* RbInTe3 (P21/c): r2SCAN+rVV10 mean atomic volume 40.5 Å^3/atom
* PtLaP (P-6m2): PBEsol mean atomic volume 20.6 Å^3/atom
* BeNi4Si (Pmn2_1): r2SCAN mean atomic volume 10.0 Å^3/atom
* Mo3TiZr2 (P6_3/mmc): PBE mean atomic volume 18.4 Å^3/atom